Calculated properties

We ran r2SCAN on V3WS6Te2 (space group P3m1) and found that its calculated energy gap is 0.00 eV.

We ran r2SCAN0 on antimony(V) oxide (Sb2O5) (space group C2/c) and found that its calculated energy gap is 3.82 eV. In experiments on Sb2O5 (phase not stated), the band gap is 3.0 eV (anodic passive film on the metal).

When silver tantalate (AgTaO3) (space group R-3) is calculated with DSH, the calculated energy gap is 5.14 eV.

We ran revPBE0+SOC on SnCdNaRbS4 (space group I-4) and found that its calculated energy gap is 3.79 eV.

We ran r2SCAN50 on ScAsSe3 (space group P21/m) and found that its calculated energy gap is 2.93 eV.

When Sn2YN3 (space group I4/mmm) is calculated with r2SCAN, the calculated energy gap is 0.00 eV.

When Ba2SH2 (space group P-3m1) (under 6 GPa) is calculated with r2SCAN+D3(BJ), the calculated energy gap is 2.39 eV.

When Cd4MgO5 (space group I-4) (-2.25% strain along [001], no Poisson relaxation) is calculated with PBEsol0+SOC, the calculated energy gap is 2.26 eV.

We ran SCAN0 on Bi2Ba5OTe (space group P4/mmm) and found that its calculated energy gap is 1.75 eV.

We ran HSE06 on Sn3PdLa2 (space group Cm) and found that its calculated energy gap is 0.00 eV.

When Ca2GaSi3 (space group Pmm2) is calculated with r2SCAN, the calculated energy gap is 0.00 eV.

We ran PBEsol+D3 on SrNaP (space group F-43m) and found that its calculated energy gap is 1.60 eV.